4H-SiC, nearest-neighbor Mg_Si–C_i pair, 4H polytype, charge +1, spin 1/2, on the quasi-cubic site of Si, about Cs symmetry, nucleus: Si with 4 C at 1.87 to 1.95 Å, 3.04 Å from the atom with the most spin, mean of 2 alike by PBEsol on HSE06 geometries (remark: the isotropic part lacks core polarization) -> isotropic hyperfine interaction with the ²⁹Si nucleus -11.4 MHz, ²⁹Si anisotropic HFCC A_aniso (A∥ = A_iso + 2A_aniso) -1.99 MHz
Si-I, nearest-neighbor Ga_Si–Mn_i pair, charge +1, spin 5/2, about C3v symmetry, nucleus: Si with 4 Si at 2.35 to 2.36 Å, 4.62 Å from the atom with the most spin, mean of 3 alike by HSE (remark: the isotropic part lacks core polarization) -> isotropic hyperfine interaction with the ²⁹Si nucleus -1.52 MHz, ²⁹Si anisotropic HFCC A_aniso (A∥ = A_iso + 2A_aniso) -0.26 MHz
zinc-blende Si0.5Ge0.5, point defect Mn_i, an ordered alloy, charge 0, spin 3/2, about C3v symmetry, nucleus: Si with 4 Ge at 2.38 to 2.43 Å and 1 Mn at 2.53 Å, 2.53 Å from the atom with the most spin by HSE (remark: the ground state is unsure; the isotropic part lacks core polarization) -> isotropic hyperfine interaction with the ²⁹Si nucleus 5.52 MHz, ²⁹Si anisotropic HFCC A_aniso (A∥ = A_iso + 2A_aniso) 1.05 MHz
alpha-quartz SiO2, point defect Hg_Si, charge -1, spin 1/2, about C2 symmetry, nucleus: Si with 4 O at 1.60 to 1.62 Å, 6.23 Å from the atom with the most spin, mean of 2 alike by DD-PBE0 on HSE06 geometries (remark: the isotropic part lacks core polarization) -> isotropic hyperfine interaction with the ²⁹Si nucleus -1.20 MHz, ²⁹Si anisotropic HFCC A_aniso (A∥ = A_iso + 2A_aniso) -0.26 MHz